Calculated properties

crystal, space group, system, method, computed energy band gap [eV]
orthorhombic ZrCu₂Ni₂Ga, "Imm2, no. 44", (001) in-plane biaxial strain of -1%, HSE12, 0.0
tetragonal NaMgAsO₄, "I4̄, no. 82", under an applied pressure of 20 GPa, HSE06, 6.2
monoclinic CdZn₅SSe₅, "Cm, no. 8", -, HSE06, 2.2
rhombohedral Mg₃Zn₄S₇, "R3m, no. 160", -, PBEsol, 2.3